Computed values

GGA-PBEsol predicts that the band of the O-H stretch of weakly hydrogen-bonded OH bonded to Si (the lower in wavenumber of 2 such; one mode per cell) at the reacting site before the step O-H* + Hf(OEt)4 → O-Hf(OEt)3* + EtOH on hydroxylated α-cristobalite SiO2(101) (single silanols, 4.9 OH/nm²) (1.6 nm² supercell) (remark: not checked against measurements) has an infrared band strength per cell for out-of-plane polarisation of 15 km/mol.